Calculated properties

thiospinel MgCr2S4, 300 K | r2SCAN | cubic forces at classical thermal displacements percent of harmonic 16 | four phonon percent of heat carrying phonons scattering 4 | tunnelling percent of conductivity 2
ordered Mg0.5Zn0.5Se in Cm, 300 K | r2SCAN+rVV10 | cubic forces at classical thermal displacements percent of harmonic 22 | four phonon percent of heat carrying phonons scattering 15 | tunnelling percent of conductivity 1
BaZnCr2O8 in R-3, 300 K | r2SCAN | cubic forces at classical thermal displacements percent of harmonic 14 | four phonon percent of heat carrying phonons scattering 12 | tunnelling percent of conductivity 16
GaPSe4 in I-4, 300 K | r2SCAN+rVV10 | cubic forces at classical thermal displacements percent of harmonic 16 | four phonon percent of heat carrying phonons scattering 11 | tunnelling percent of conductivity 1
NdFeO3 in Pnma, 300 K | r2SCAN+U | cubic forces at classical thermal displacements percent of harmonic 14 | four phonon percent of heat carrying phonons scattering 6 | tunnelling percent of conductivity 8
ThTe2I2 in C2/m, 300 K | r2SCAN+rVV10 | cubic forces at classical thermal displacements percent of harmonic 21 | four phonon percent of heat carrying phonons scattering 13 | tunnelling percent of conductivity 7
Mg3NiO4 in Pm-3m, 300 K | r2SCAN+U | cubic forces at classical thermal displacements percent of harmonic 15 | four phonon percent of heat carrying phonons scattering 6 | tunnelling percent of conductivity 2
Ba4In2Te2Se5 in P4/mbm, 600 K | r2SCAN+rVV10 | cubic forces at classical thermal displacements percent of harmonic 29 | four phonon percent of heat carrying phonons scattering 15 | tunnelling percent of conductivity 27